Computed values

1. Si_C near the nitrided SiO2/4H-SiC(11-20) heterointerface, distance to interface 2: 6.8 Å, within 4H-SiC, site coordination: 4 Si: HISS (remark: one site in one model; the same calculation in HSE06 missed its lab check) disproportionation energy U_eff for 2 D^q → D^(q+1) + D^(q−1), q = +1 0.46 eV